{"formula": "ordered Ge0.75Sn0.25", "sg": "P-3m1, trigonal", "case": "under biaxial strain of -0.8% in the (0001) plane", "xc": "GFN1-xTB (tight binding)", "atomic volume [Å3/atom]": 26.1}
{"formula": "Sn2CuAu", "sg": "P-6m2, hexagonal", "case": "(0001)-plane biaxial strain: +1.6%, cell clamped out of plane", "xc": "RPBE", "DOS within ~0.2 eV of EF [states/eV per atom]": 0.365}
{"formula": "Hf3CaBa2O9", "sg": "Cmmm, orthorhombic", "xc": "MACE-MPA-0 (machine-learned potential)", "formation energy per atom [eV per atom]": -3.48}
{"formula": "Ag2InSn", "sg": "Cmmm", "xc": "PW91", "remark": "doubtful", "DOS within ~0.2 eV of EF [states/eV per atom]": 0.322}